Simulation summary

Task: estimate the DFT-HSE06 result for Mn on Mo's site in 2H-MoS2 (P63/mmc) (remark: less sure for a partly filled d or f shell; this method missed its lab check).
Answer: transition level above valence band (+1/0) 0.13 eV, transition level below conduction band (+1/0) 1.32 eV, transition level above valence band (0/-1) 0.68 eV and transition level below conduction band (0/-1) 0.77 eV

Q: What does rev-vdW-DF2 give for N-site Ga substitutional in a freestanding hexagonal BN sheet (remark: such values missed their lab check)?
A: The transition level above valence band (+1/0) is 0.87 eV, the transition level relative to the vacuum level (+1/0) is -5.10 eV, the transition level above valence band (0/-1) is 3.81 eV and the transition level relative to the vacuum level (0/-1) is -2.17 eV.

Task: estimate the DD-r²SCAN result for Pd on Si's site in β-Si3N4 (P63/m) (in its lowest form at each charge) (remark: the spin is unsure; not checked against measurements).
Answer: transition level above valence band (-1/-2) 3.21 eV, pressure coefficient of the transition level's height above the valence band (-1/-2) 12 meV/GPa and pressure coefficient of the transition level's depth below the conduction band (-1/-2) 2 meV/GPa

Task: estimate the DFT-HSE06 result for the H$_{i}$–V$_{Al}$ pair in theta-Al$_{2}$O$_{3}$ (in its lowest form at each charge) (remark: not checked against measurements).
Answer: transition level above valence band (0/-1) 1.03 eV, pressure coefficient of the transition level's height above the valence band (0/-1) -13 meV/GPa and pressure coefficient of the transition level's depth below the conduction band (0/-1) 58 meV/GPa

Task: estimate the PBEsol on r²SCAN geometries result for an interstitial Sn atom in amorphous hydrogenated silicon nitride, a-SiN:H, containing 20 at.% H (mean over cells' lowest sites) (remark: not checked against measurements; the glass is a bond-switching model; the guest binds to a flaw of the glass in some cells).
Answer: transition level above valence band (+2/0) 1.39 eV

Q: What does r²SCAN+rVV10 + spin-orbit coupling give for Nb on Hf's site beside a vacancy of S in free-standing monolayer 1T-HfS2 (remark: such values missed their lab check)?
A: The transition level above valence band (0/-1) is 1.88 eV, the transition level below conduction band (0/-1) is -0.32 eV and the transition level relative to the vacuum level (0/-1) is -4.76 eV.

Task: estimate the dielectric-dependent range-separated hybrid r²SCAN result for an adatom of Au on free-standing monolayer arsenene (buckled honeycomb) (remark: such values missed their lab check).
Answer: transition level above valence band (+1/0) 1.06 eV, transition level below conduction band (+1/0) 2.03 eV, transition level relative to the vacuum level (+1/0) -5.24 eV, transition level above valence band (0/-1) 2.16 eV, transition level below conduction band (0/-1) 0.92 eV and transition level relative to the vacuum level (0/-1) -4.13 eV

Q: What does DFT-HSE06 give for the Fe$_{Hf}$ defect in ordered Hf$_{0.5}$Zr$_{0.5}$O$_{2}$ (Cmmm) (remark: less sure for a partly filled d or f shell; the host's gap may be too narrow; this method missed its lab check)?
A: The transition level above valence band (-1/-2) is 3.05 eV and the transition level below conduction band (-1/-2) is 2.27 eV.

Q: What does DD-PBE0 on r²SCAN geometries give for an interstitial Ge atom in amorphous hydrogenated silicon nitride, a-SiN:H, containing 20 at.% H (mean over cells' lowest sites) (remark: not checked against measurements; the glass is a bond-switching model; the guest binds to a flaw of the glass in some cells)?
A: The transition level above valence band (+2/0) is 2.46 eV.

As measured, Si (Fd-3m) has a defect level below the conduction band of 0.07 eV (single crystal, for Re, acceptor, DLTS).
Task: estimate the HISS result for Re on Si's site in diamond cubic Si (Fd-3m) (net spin 1 μB at charge 0 and 0 μB at charge -1) (remark: this method missed its lab check).
Answer: transition level above valence band (0/-1) 0.76 eV and transition level below conduction band (0/-1) 0.66 eV

Q: What does r²SCAN+rVV10 with HSE06 band edges give for As on Ge's site in Ge4Se3S (P-1) (an ordered alloy, on the 2i site with 1 S + 2 Se neighbours at a mean 2.53 Å) (remark: this method missed its lab check)?
A: The transition level above valence band (+1/-1) is 0.88 eV and the transition level below conduction band (+1/-1) is 0.58 eV.

Task: estimate the DFT-HSE06 result for osmium atom replacing molybdenum in a free-standing 2H-MoSe$_{2}$ monolayer (remark: a charge is only barely stable; such values missed their lab check).
Answer: transition level above valence band (+2/+1) 0.05 eV, transition level below conduction band (+2/+1) 1.93 eV and transition level relative to the vacuum level (+2/+1) -5.67 eV

Task: estimate the r²SCAN+rVV10 on r²SCAN geometries result for one additional In atom in an H-free amorphous SiOC network with 9% C (mean over cells' lowest sites) (remark: not checked against measurements; the glass is a bond-switching model; a charge between them is left out, as it didn't stay on the guest; inside a band).
Answer: transition level above valence band (+3/+1) -0.19 eV

Task: estimate the DFT-HSE06 result for the V$_{In}$ defect in bixbyite In$_{2}$O$_{3}$ (Ia$\bar{3}$) (on the In site with 6 O neighbours at a mean 2.19 Å, net spin 3 μB at charge +2 and 2 μB at charge +1) (remark: the same atoms are lower as another defect; the spin is unsure).
Answer: transition level above valence band (+2/+1) 0.57 eV and transition level below conduction band (+2/+1) 2.04 eV

Q: What does HISS give for the S$_{O}$ defect in m-HfO$_{2}$ (on the O site with 3 Hf neighbours at a mean 2.08 Å, net spin 1 μB at charge +5 and 0 μB at charge +4) (remark: it has rearranged away from the named sites; one charge is never the lowest (negative U); the same atoms are lower as another defect; an unsure charge correction; the host itself traps this carrier about as well; this method missed its lab check)?
A: The transition level above valence band (+5/+4) is 0.71 eV and the transition level below conduction band (+5/+4) is 5.87 eV.

Task: estimate the DD-RSH-CAM result for the Pt$_{Y}$ defect in cubic Y$_{2}$O$_{3}$ (on the 24d site with 6 O neighbours at a mean 2.28 Å) (remark: spin-orbit coupling matters here, and is left out; less sure for a partly filled d or f shell; the carriers may be the host's own; a charge may not be stable; the host's gap may be too wide).
Answer: transition level above valence band (+3/+2) 1.25 eV and transition level below conduction band (+3/+2) 5.83 eV